DFT results

r2SCAN predicts that a (10-1)-oriented monoclinic Ti5TaC6 surface [#12] (remark: on (10−1), N next to Ti, H to C) has a DFT-r2SCAN energy of side-by-side NH3 dissociation products of 0.10 eV.